Computed values

1. slab model of the monoclinic HfO2 (-111) surface (P21/c, free-standing, 6 cation layers), bare, doped with 1 Nb for Hf and 1 N for O per 44 Å² cell, dopants in the outermost cation layer: r2SCAN on r2SCAN+rVV10 geometries (remark: not checked against measurements) solution energy (taking up monoclinic NbON and giving off monoclinic HfO2) 0.046 eV per Nb, Δ(E_vac,near − E_vac,far) on doping (faces near to and far from the dopants) -0.22 eV